Ba5TeSe4 (Immm); r2SCAN+rVV10 shifted to the HSE06 gap; n (E ∥ a, λ = 589 nm) 2.38; nb(589 nm) 2.37; refractive index at 589 nm for light polarized along c 2.38
manganese gallium sulfide (P-42m); r2SCAN shifted to the HSE06 gap; refractive index perpendicular to the c axis at 589 nm 2.39; refractive index at 589 nm for light polarized along c 2.45
Ac2AsH3 (C2/m); r2SCAN shifted to the HSE06 gap; refractive index at 589 nm at 12° to the c axis 3.40; nb(589 nm) 3.52; 589 nm refractive index along an indicatrix axis inclined at 14° to a 3.87
Bi4MnS7 (bismuth manganese sulfide) (C2/m); r2SCAN+rVV10 shifted to the HSE06 gap; refractive index at 589 nm at 33° to the c axis 3.73; 589 nm refractive index along an indicatrix axis inclined at 18° to a 4.18; nb(589 nm) 4.33
CsK2LiH4 (cesium potassium lithium hydride) (Cmcm); r2SCAN shifted to the HSE06 gap; n (E ∥ a, λ = 589 nm) 1.68; nb(589 nm) 1.69; refractive index at 589 nm for light polarized along c 1.67
InPS4 (C2/m); r2SCAN+rVV10 shifted to the HSE06 gap; 589 nm index of refraction with vibration direction nearly normal to (001) 2.44; nb(589 nm) 2.64; 589 nm refractive index along an indicatrix axis inclined at 8° to a 2.70; vs measured: InPS4 (I-4): refractive index = 2.3495 (at 643.8 nm, in the basal plane)
Ag4HgSi2S7 (Cc); r2SCAN shifted to the HSE06 gap; refractive index at 589 nm at 31° to the c axis 2.62; nb(589 nm) 2.65; 589 nm refractive index along an indicatrix axis inclined at 33° to a 2.76
Li2HgSnF8 (lithium mercury tin fluoride) (Cmmm); r2SCAN shifted to the HSE06 gap; n (E ∥ a, λ = 589 nm) 1.49; nb(589 nm) 1.58; refractive index at 589 nm for light polarized along c 1.52
La5Re2O12 (lanthanum rhenium oxide) (C2/m); r2SCAN shifted to the HSE06 gap; refractive index at 589 nm at 39° to the c axis 2.08; refractive index at 589 nm for light polarized at 44° to b 2.13; 589 nm refractive index along an indicatrix axis inclined at 19° to a 2.24
C6H20BGaO (P-1); r2SCAN+rVV10 shifted to the HSE06 gap; refractive index at 589 nm for light polarized at 42° to b 1.56; 589 nm refractive index along an indicatrix axis inclined at 47° to a 1.58; refractive index at 589 nm at 29° to the c axis 1.60
Sr2PtO4 (Pbam); r2SCAN shifted to the HSE06 gap; n (E ∥ a, λ = 589 nm) 2.17; nb(589 nm) 2.13; refractive index at 589 nm for light polarized along c 2.38
AcScUO6 (actinium scandium uranium oxide) (P-31c); r2SCAN shifted to the HSE06 gap; refractive index perpendicular to the c axis at 589 nm 2.06; refractive index at 589 nm for light polarized along c 1.95
Fr2Sr2BiSb (francium strontium bismuth antimonide) (P4mm); r2SCAN+rVV10 shifted to the HSE06 gap; refractive index perpendicular to the c axis at 589 nm 3.27; refractive index at 589 nm for light polarized along c 3.66
K3Er2YS6 (potassium erbium yttrium sulfide) (C2/m); r2SCAN+rVV10 shifted to the HSE06 gap; n(589 nm, E ⊥ ab) 2.16; n (E ∥ a, λ = 589 nm) 2.28; nb(589 nm) 2.28
Na2LaAcSe4 (sodium lanthanum actinium selenide) (P2/m); r2SCAN+rVV10 shifted to the HSE06 gap; index of refraction for 589 nm light polarized perpendicular to the bc-plane 2.38; nb(589 nm) 2.52; refractive index at 589 nm for light polarized along c 2.52
LiInAl2Cl8 (P-3m1); r2SCAN+rVV10 shifted to the HSE06 gap; refractive index perpendicular to the c axis at 589 nm 1.70; refractive index at 589 nm for light polarized along c 1.73
LiAgSe (Fddd); r2SCAN shifted to the HSE06 gap; n (E ∥ a, λ = 589 nm) 2.60; nb(589 nm) 2.60; refractive index at 589 nm for light polarized along c 2.52
C16H14CaO8 (C2/c); r2SCAN+rVV10 shifted to the HSE06 gap; refractive index at 589 nm at 41° to the c axis 1.56; nb(589 nm) 1.82; 589 nm refractive index along an indicatrix axis inclined at 36° to a 1.92
Cs2Pd(CO3)2 (C2/m); r2SCAN shifted to the HSE06 gap; refractive index at 589 nm for light polarized along c 1.64; index of refraction for 589 nm light polarized perpendicular to the bc-plane 1.69; nb(589 nm) 1.85
C10H7F3O3 (P-1); r2SCAN+rVV10 shifted to the HSE06 gap; refractive index at 589 nm for light polarized at 30° to b 1.50; refractive index at 589 nm at 42° to the c axis 1.79; 589 nm refractive index along an indicatrix axis inclined at 40° to a 1.91
KCeTe4 (P4/nbm); r2SCAN+rVV10 shifted to the HSE06 gap; refractive index perpendicular to the c axis at 589 nm 3.37; refractive index at 589 nm for light polarized along c 2.52
Sr2MnS3 (strontium manganese sulfide) (Pnma); r2SCAN shifted to the HSE06 gap; n (E ∥ a, λ = 589 nm) 2.30; nb(589 nm) 2.34; refractive index at 589 nm for light polarized along c 2.29
CaAcMo2O8 (I-4); r2SCAN+U shifted to the HSE06 gap; refractive index perpendicular to the c axis at 589 nm 2.20; refractive index at 589 nm for light polarized along c 2.09
CuC5NH3I4 (P-1); r2SCAN+rVV10 shifted to the HSE06 gap; 589 nm refractive index along an indicatrix axis inclined at 40° to a 2.05; refractive index at 589 nm for light polarized at 43° to b 2.36; refractive index at 589 nm at 17° to the c axis 3.46